DFT results

| formula | symmetry | functional | remark | result |
|---|---|---|---|---|
| Ga2Al2BN5 | Imm2 | DFT (PBEsol) | without LO-TO splitting | top optical phonon 945 cm⁻¹ |
| Ti-Fe-Ni-Al compound TiFeNiAl | F-43m | DFT-LDA | - | net moment 0.00 μB per atom |